Computed values

Within DD-r2SCANH with spin-orbit coupling, Cu2MgIn2S5 [Cm, monoclinic] is found to have a difference between the lowest direct and fundamental band gaps (E_dir − Eg) in DD-r2SCANH of 0.00 eV. Within DD-r2SCANH with spin-orbit coupling, cubic aluminum antimonide is found to have a difference between the lowest direct and fundamental band gaps (E_dir − Eg) in DD-r2SCANH of 0.65 eV. Within DD-r2SCANH with spin-orbit coupling, In2Se5 [C2/m, monoclinic] is found to have a difference between the lowest direct and fundamental band gaps (E_dir − Eg) in DD-r2SCANH of 0.21 eV. Within DD-r2SCANH with spin-orbit coupling, Cu2CdSiTeS3 [Cm, monoclinic] is found to have a difference between the lowest direct and fundamental band gaps (E_dir − Eg) in DD-r2SCANH of 0.03 eV.